Simulation summary

## beta-silicon nitride, (P_{Si} + V_{N}) complex, charge +1, spin 1/2, on the N site with 3 Si at a mean 1.74 Å, about C1 symmetry, nucleus: N with 1 P at 1.68 Å and 2 Si at 1.76 to 1.77 Å, 1.68 Å from the atom with the most spin
r2SCAN on HSE06 geometries results
remark: this charge is never the stable one; in a test radical the isotropic part was over 25% off the all-electron value
isotropic ¹⁴N hfcc: 13.2 MHz
¹⁴N anisotropic hyperfine constant b (A∥ = a + 2b): 4.24 MHz